{"compound": "Hf2OSi", "space_group": "No. 194", "system": "under biaxial strain of +1.5% in the (0001) plane", "method": "PBEsol", "remark": "doubtful", "average DOS within approximately ±0.2 eV of the Fermi level [states/eV per atom]": 0.316}